Q: What does HISS give for the Pt_{Ga} defect in InGaZnO4 (No. 10) (with its cations ordered, net spin 1 μB at charge 0 and 0 μB at charge -1) (remark: from an extrapolated curve; such barriers missed their lab check, and real ones can be far lower)?
A: The classical barrier to hole trapping by the defect in charge state -1, from configuration-coordinate curves is 0.47 eV.

Task: estimate the r2SCAN meta-GGA result for the As_{O} defect in monoclinic HfO2 (on the O site with 3 Hf neighbours at a mean 2.08 Å, net spin 0 μB at charge +1 and 1 μB at charge 0) (remark: it has rearranged away from the named sites; a lower electronic state was found; one charge is never the lowest (negative U); the host also self-traps holes; such barriers missed their lab check, and real ones can be far lower).
Answer: classical barrier to hole trapping by the defect in charge state 0, from configuration-coordinate curves 0.63 eV and Marcus barrier for valence-band hole capture by the 0 charge state 0.20 eV

Task: estimate the HISS result for interstitial Rh in wurtzite GaN (P63mc) (net spin 2 μB at charge +1 and 1 μB at charge 0) (remark: one vibration describes it poorly; such barriers missed their lab check, and real ones can be far lower).
Answer: classical electron capture barrier at charge +1 from the configuration coordinate diagram 0.08 eV, electron capture barrier from Marcus theory (initial charge state +1) 0.00 eV and Marcus barrier for valence-band hole capture by the 0 charge state 0.20 eV

Q: What does HSE06 hybrid DFT give for the Pd_{Si} defect in beta-Si3N4 (net spin 3 μB at charge -1 and 2 μB at charge -2) (remark: the spin is unsure; from an extrapolated curve; such barriers missed their lab check, and real ones can be far lower)?
A: The classical electron capture barrier at charge -1 from the configuration coordinate diagram is 2.35 eV and the classical barrier to hole trapping by the defect in charge state -2, from configuration-coordinate curves is 1.65 eV.

Task: estimate the HSE06 hybrid DFT result for the V_{Si}–H_{i} pair in diamond cubic Si (net spin 0 μB at charge +1 and 1 μB at charge 0) (remark: from an extrapolated curve; such barriers missed their lab check, and real ones can be far lower).
Answer: classical barrier to hole trapping by the defect in charge state 0, from configuration-coordinate curves 0.00 eV

Task: estimate the DD-r²SCAN result for the N_{i} defect in 4H-SiC (net spin 0 μB at charge +1 and 1 μB at charge 0) (remark: from an extrapolated curve; such barriers missed their lab check, and real ones can be far lower).
Answer: classical electron capture barrier at charge +1 from the configuration coordinate diagram 2.19 eV

Task: estimate the HSE06 hybrid DFT result for the Zn_{Si} defect in α-quartz SiO2 (No. 154) (net spin 1 μB at charge +1 and 0 μB at charge 0, in a metastable form at charge +1) (remark: it has rearranged away from the named sites; the same atoms are lower as another defect; one vibration describes it poorly; such barriers missed their lab check, and real ones can be far lower).
Answer: classical barrier to hole trapping by the defect in charge state 0, from configuration-coordinate curves 0.02 eV and Marcus barrier for valence-band hole capture by the 0 charge state 0.05 eV